rearranged form of bare monoclinic HfO2(001), after replacing 11.4 O per nm² by 2 F each, reaction O(surface) + 2 HF(g) → 2 F(surface) + H2O(g), 1.05 nm² cell by r2SCAN+rVV10 (remark: not checked against measurements; a rebuilt layer, which a real surface needn't reach) => avg. reaction energy, zero to current coverage -2.03 eV, coverage-averaged reaction energy, 8.5 nm⁻² → this coverage -1.61 eV